optB86b-vdW on r2SCAN geometries gives solute Sb atoms in ZrC (space group Fm-3m, cubic) (Δμ$_i$ ≤ 0 and vacancy E$_f$ ≥ 0 as the only bounds on the rich limits, no limits from other compounds) (remark: the same calculation in r2SCAN missed its lab check; this route is in doubt) an activation energy for Zr-vacancy-mediated diffusion at equilibrium under Zr-rich conditions, referenced to the most stable site of 12.12 eV and a C-rich equilibrium activation enthalpy of diffusion via V_Zr, with its most stable site as the zero of energy of 9.05 eV.